First-principles data

C3BrN (space group P21/m, no. 11)
functional: rVV10
remark: doubtful
reciprocal of the direction-averaged inverse hole effective mass: 1.373 m_e

Lu2TeS (space group R3m, no. 160), at the lattice parameters of Sc2TeS
functional: r²SCAN
minimum optical phonon frequency ω_min at the Γ point (imaginary modes negative): 118.8 cm-1

Sr4Sc4In3Ga (space group I4mm)
functional: r²SCAN
mean density of states in a window of roughly ±0.4 eV centred on EF: 0.597 states/eV per atom

MgAgAuGeS4 (space group I-4)
functional: MACE-MPA-0 (machine-learned potential)
enthalpy of formation: -0.47 eV atom⁻¹